Q: What does r²SCAN give for dhcp Pd?
A: The density of states within about 0.4 eV of the Fermi level is 1.766 states/eV per atom.

Q: What does PBE give for Va_Si[0] (next to 4 Si and 8 Ti) in ordered TiSi0.75Ge0.25 in Fmmm (supercell of 32 atoms)?
A: The density of states within about 0.4 eV of the Fermi level is 0.722 states/eV per atom.

Task: estimate the PBEsol result for Hf2ZrTiN4 in Pmmm.
Answer: density of states within about 0.4 eV of the Fermi level 0.339 states/eV per atom

Q: What does LDA give for a vanadium atom occupying a Nb lattice site in hexagonal NbSi2 (V doping level: 16.7%)?
A: The density of states within about 0.4 eV of the Fermi level is 0.344 states/eV per atom.